{"compound": "Tl3Ca2USe6", "space_group": "C2/m", "method": "r2SCAN+rVV10", "formation energy [eV atom⁻¹]": -1.38}